Simulation summary

cubic cobalt silicide CoSi2 (Fm-3m), interstitial O (O_i) diffusion, H2O/H2 atmosphere at 1 bar per gas, treated as a dilute solid solution with no compound precipitation by r²SCAN + harmonic transition-state theory (remark: not checked against measurements; one saddle of the network is mostly a move of host atoms, with an assumed prefactor; one hop wasn't confirmed by a DFT saddle, so a barrier may be higher) -> base-10 logarithm of the permeability in atoms per meter per second at 100 °C -12.2, base-10 logarithm of the permeability in atoms per meter per second at 400 °C 2.5, base-10 logarithm of the permeability in atoms per meter per second at 800 °C 9.6